{"compound": "NaGeSbTe₃", "space_group": "No. 156", "system": "pair: Ge Sb", "method": "PET-MAD, in a cluster expansion on structures that the potential relaxed and DFT didn't", "disordering temperature by a learned potential's cluster expansion [K]": 290, "temperature of full disorder by a learned potential's cluster expansion [K]": 300, "share of antisites at 1000 K by a learned potential's cluster expansion [%]": 50, "ordering energy by a learned potential's cluster expansion [meV per atom]": 7}
{"compound": "CuGa₃As₂Te₂", "space_group": "No. 115", "system": "pair: Cu Ga", "method": "PET-MAD, in a cluster expansion on structures that the potential relaxed and DFT didn't", "disordering temperature by a learned potential's cluster expansion [K]": 3390, "share of antisites at 1000 K by a learned potential's cluster expansion [%]": 1.0, "ordering energy by a learned potential's cluster expansion [meV per atom]": 109}